First-principles data

La₃IrNSe in P2₁/m
functional: r²SCAN+rVV10
elastic constant (C46): 5.0 GPa